Calculated properties

With HSE06@PBE, we obtain for zircon (ZrSiO4) ((001) plane strained biaxially by +1.5%) a calculated smallest direct gap of 7.007 eV. Calculations on wurtzite AlP with HSE yield a calculated smallest direct gap of 3.323 eV. Experiment gives AlP (F-43m) a smallest direct gap of 3.62 eV.